## PtNi3Si4 [R3], -3% biaxial strain in the (0001) plane
PET-OMAD-S (machine-learned potential) results
average volume per atom: 11.8 Å³ per atom

## Ca$_2$Sb [I4/mmm, #139], fixed La$_2$Sb cell
DFT (PBEsol) results
C44: 22.38 GPa
VRH Poisson's ratio: 0.167
aggregate compressional wave velocity V$_P$: 4.157 km/s
aggregate shear-wave velocity V$_S$: 2.628 km/s
Debye temperature Θ$_D$ from the average sound velocity: 273.1 K

## Co2Cu2InAl [P-6m2]
PET-OMat-S (machine-learned potential) results
remark: without LO-TO splitting
highest Γ-point phonon frequency: 299 1/cm

## ScB$_3$N$_4$ [P-43m, #215]
MACE-MPA-0 (machine-learned potential) results
average volume per atom: 7.8 Å³ per atom